Computed values

* wurtzite InN [P63mc], B on In's site, charge +1, 1 unpaired electron, B relaxed off the site: HSE06 (remark: from a small supercell, whose images affect the defect strongly) on-site force constant of B along the softest direction 16.5 eV/Å², on-site IFC of B (intermediate axis) 23.1 eV/Å², maximum principal value of the onsite force-constant tensor Φ_ii of the boron atom 23.4 eV/Å²